Computed values

DFT-HSE06 run on rhombohedral BiAlO₃ in R3c, O self-interstitial finished: donor level (+/0) above Ev = 0.49 eV, donor level (+/0) below Ec = 3.65 eV, transition level (0/2−) above Ev = 2.72 eV, transition level (0/2−) below Ec = 1.42 eV